Calculated properties

| Formula | Space group | Case | Functional | Remark | Result |
|---|---|---|---|---|---|
| low-density amorphous structure of InGaZnO4 at 5.53 grams per cubic centimetre | - | O atom (neighbours In at 2.03 Å (which has 5 O), In at 2.09 Å (6 O), In at 2.16 Å (4 O); 3.35 Å from the defect) at an O vacancy (charge 0; the missing O was bonded to 3 In and 1 Ga; nearest metals In at 1.7 Å, Ga at 1.8 Å, In at 2.4 Å, In at 2.6 Å and Zn at 3.3 Å) | LAK on r2SCAN geometries | such values missed their lab check; a learned potential made the glass; the sign means little, as η is near 1 | ¹⁷O quadrupole coupling constant (C_Q) 4.64 MHz; electric field gradient asymmetry parameter 1 |
| substitutional fluorine impurity (F_O) in amorphous In-Ga-Zn-O of composition In:Ga:Zn = 2:1:2 | - | at an O site originally bonded to Ga at 1.82 Å, Ga at 1.85 Å, Zn at 1.98 Å | DFT (r2SCAN) | a learned potential made the glass; not checked against measurements; one site in one model; in a larger cell the conduction band may take its electrons; includes a lasting rearrangement of the glass | E_CBM - E(+1/−1) -1.15 eV |
| 4H-SiC | P63mc, #186 | P-for-Si substitution next to an interstitial H atom, on the quasi-cubic site of Si, net spin 0 μB at charge +2 and 1 μB at charge +1, in a metastable form at charge +1 | r2SCAN + one-dimensional multiphonon theory with HSE06 coupling | one charge is never the lowest (negative U); it has rearranged away from the named sites; the pair isn't bound at some charges; one vibration describes it poorly; from an extrapolated curve; near or past the s-wave limit, so it only shows fast capture; such values missed their lab check badly, and real capture can be far faster | direct multiphonon-emission cross section for conduction-band electron capture at 300 K, q = +2 1.3e-12 cm² |
| hexagonal ZnO | P63mc, #186 | wurtzite structure, in shear on (11-22) along [11-2-3], other stresses relaxed | DFT (r2SCAN) | - | lowest vibrational frequency of a small supercell strained 14% in shear (rigid translations removed, imaginary shown as negative) 2.23 THz |
| Sn_3 cluster on 1L-MoS2 | - | unreacted with the surface | rev-vdW-DF2 | the same calculation in r2SCAN+rVV10 missed its lab check | energy of the heaped or upright form less the flat-lying form 0.33 eV |
| hydroxylated hexagonal La2O3(0001), with 10.0 OH per nm² | - | 1.20 nm² cell | r2SCAN+rVV10 | the slab has a lower form; the surface has many forms, and lower ones may exist | HOMO level of the slab relative to vacuum -4.61 eV; LUMO energy of the slab relative to the vacuum level -0.85 eV |
| H/Si0.5Ge0.5(100)-(2×1) (1 H per dimer atom) + HF (3.3 nm⁻²) | - | recoil ejection of SiF3 from the surface, kick along the outward normal to the group SiF3 as a whole, which has 1 Si-Ge bond to the surface and whose Si lies 1.40 Å below the highest atom, 1.22 nm² cell at 0 K, one trajectory after a recoil of 4.517 eV | r2SCAN molecular dynamics | - | Δz of SiF3 at 16.3 fs 0.51 angstrom; Δz of SiF3 at 34.3 fs 1.02 angstrom; Δz of SiF3 at 55.3 fs 1.52 angstrom; Δz of SiF3 at 80.8 fs 2.01 angstrom; Δz of SiF3 at 115.3 fs 2.51 angstrom; Δz of SiF3 at 164.8 fs 3.01 angstrom |
| I-exchanged Si(111):H (one H per top Si atom) with 7.8 H per nm² converted to I | - | removal of one surface atom as SiI4(g), 1.15 nm² cell | RPBE//r2SCAN+rVV10 | not checked against measurements; an upper bound | lowest removal energy found among the sites, with any ligands supplied by the surface 2.55 eV |
| gas-phase reaction MoF6 + Si(NH2)(OSiH3)3 → Mo(NH2)F5 + SiF(OSiH3)3 | - | second reactant: a molecular model of an amino group on oxide; surface modeled: silicon oxynitride | PBE0-D3(BJ)//ωB97X-D3(BJ) | not checked against measurements | heat of reaction ΔH at 298 K -55.2 kJ mol⁻¹ |
| zinc blende GaN with Gd on 4.17% of the cation sites | - | stress-free, one quasi-random Ga46Gd2N48 cell | DFT-PBEsol | the same calculation in HSE06 missed its lab check; 4f levels left out | calculated band-gap energy (counting any defect levels) 1.74 eV |
| HN(CH3)2 adsorbate on TaSi2(10-12), Si-terminated | - | - | r2SCAN+rVV10//rev-vdW-DF2 | the same calculation in rev-vdW-DF2 missed its lab check | binding energy to the surface (negative if bound) -1.30 eV; E_f [CH4(g)/NH3(g)/H2(g) reference] 0.81 eV |
| isolated system of one neutral beryllium atom and one neutral mercury atom | - | lowest electronic state found, head-on collision, by centre-of-mass energy | scalar-relativistic r2SCAN | not checked against measurements | distance of closest approach at 1000 eV 0.4003 angstrom; distance of closest approach at 3000 eV 0.256 angstrom |
| β-Si3N4 | - | Mg-for-Si substitution, neutral, 2 unpaired electrons, 1e20 defects/cm³, averaged over directions | r2SCAN + T-matrix and Boltzmann transport | this method missed its lab check; leaves out scattering by the defect's spin or reorientation; this method makes the pure crystal's conductivity far too high; the force constants are rough; sensitive to a small gap between the defect's levels | increase in thermal resistivity at 300 K 8.1 m K/kW |
| non-crystalline In–Ga–Zn oxide with [In]:[Ga]:[Zn] = 5:1:6 | - | Zn atom (bonded to 4 O; 3.45 Å from the defect) at interstitial H (charge +1; as a hydroxyl; nearest metals In at 2.6 Å, In at 2.6 Å, In at 2.7 Å, In at 2.8 Å and Zn at 3.5 Å) | DFT (r2SCAN) | not checked against measurements; a learned potential made the glass; includes a lasting rearrangement of the glass; without the cell's charged background, about 0.2 eV higher per unit of positive charge; with the core hole its sign may differ | Zn 1s BE shift (initial state only) vs. mean Zn BE of the defect-free film -0.18 eV; initial-state chemical shift of the Zn 1s XPS binding energy from the same atom's defect-free value -0.18 eV |
| α-AlF3(11-20) surface | - | reaction Al(acac)2* + F* + Hacac(g) → Al(acac)3* + HF(g) at a top Al atom (originally bonded to 5 F), 1.39 nm² cell | HSE06-D3(BJ)//r2SCAN+rVV10 | not checked against measurements; a state may be metastable | ligand-uptake reaction energy 0.50 eV |
| the gas-phase ligand exchange Si(CH3)3(N(CH3)2) + AlCl3 → SiCl(CH3)3 + Al(N(CH3)2)Cl2 | - | - | CCSD(T)//ωB97X-D3(BJ) | not checked against measurements | heat of reaction ΔH at 298 K -2.8 kJ mol⁻¹ |
| bilayer of WSSe (Se-W-S from the bottom) on MoSSe (Se-Mo-S from the bottom) in AbA CaC stacking | - | sites lettered from the bottom, anions in capitals, strained to a common lattice | rev-vdW-DF2 with spin-orbit coupling | not checked against measurements | E_v(K) vs. top-surface vacuum level -5.797 eV; VBM weight on layer 1 from the bottom 0.00 %; VBM weight on layer 2 from the bottom 100 %; CB edge position (K point) vs. top vacuum level -5.142 eV; share of the CBM partial charge density in layer 1 from the bottom 100 %; share of the CBM partial charge density in layer 2 from the bottom 0.00 % |
| reaction Al(C2H5)(Cp)* → Al(C2H5)* + (Cp)* on Al-terminated RuAl(100) | - | - | harmonic transition-state theory on RPBE//rev-vdW-DF2 | the barrier may be too low, as DFT didn't follow the whole path | log10(k_1/s⁻¹), forward step, T = 200 °C 4.4; log10(k_1/s⁻¹), forward step, T = 300 °C 6.0; log10(k_1/s⁻¹), forward step, T = 400 °C 7.1; lg(k_rev/s⁻¹) at 300 °C, site-normalised, unit coverages 4.9 |
| surface reaction cyclo[C(CH2CH3)CH2CH2CH2CH](ads) → cyclo[C(CH2CH3)CH2CH2CHCH](ads) + H(ads) on IrAl(110) with mixed Al/Ir termination | - | - | RPBE//rev-vdW-DF2 | - | transition-state energy relative to the gas-phase reactant 0.97 eV |
| am-Al2O3 with a surface OH concentration of 7.2 per nm² | - | Si atom (in Br3Si; bonded to 3 Br, and to O of the surface) of reacted SiBr4 (split into Br3HOSi (with OH from the slab, with no bond to the surface) and Br (on Al)), coverage 0.90 per nm² | HSE06 ΔSCF on r2SCAN+rVV10 geometries | its lab check passed, but had no case like this; one small patch, and a learned potential made the glass; the surface is metastable, as it has a lower form; other products may be lower | silicon 2p3/2 ionisation energy referred to the adsorbate-free surface's vacuum level after calibration against a single measured line 108.24 eV |
| clean (11-20)-oriented GaN surface | - | reaction NH3(g) → NH2* + H* (dissociative adsorption; NH2 goes to the Ga atom and H to the N atom) at two bonded surface atoms (bare Ga and bare N), 1.14 nm² cell | r2SCAN+rVV10 | - | bond distance of the new N-Ga bond in the product state 1.85 angstrom; bond distance of the new H-N bond in the product state 1.02 angstrom |
| ZnEt2 adsorbed on bare θ-TaN(0001), ending in Ta | - | coverage 1.12 per nm², intact | rev-vdW-DF2 | the same calculation in r2SCAN+rVV10 missed its lab check; the surface is metastable, as it has a lower form; at best metastable, as a reacted form is lower in r2SCAN+rVV10 | ΔE_ads (negative means binding) -1.98 eV |
| Al(C2H5)3 adsorbed on Al-terminated θ-CuAl2(001) precovered with 2.2 acac per nm² | - | 1.83 nm² cell, acac: acetylacetonate | optB88-vdW//rev-vdW-DF2 | the same calculation in rev-vdW-DF2 missed its lab check on clean surfaces; the surface itself rearranges; the layer rearranges into a higher form than its reference, and a lower one may exist; the layer has a lower arrangement that the search missed | binding energy to the surface (negative if bound) -1.14 eV |
| t-HfO2:La (P42/nmc) with 6.25% La on the cation sublattice and 1.56% charge-compensating V_O on the O sublattice | - | clamped to the polar phase's (001) plane at -3% biaxial strain, in its own lowest orientation, one quasi-random Hf30La2O63 cell | DFT (r2SCAN) | not checked against measurements; the tetragonal cell is distorted, and is tetragonal only on average | mean optical dielectric constant 4.73 |